Computed values

formula; symmetry; method; static permittivity
LaAcRb2Se4; P2/m; r2SCAN; 11.4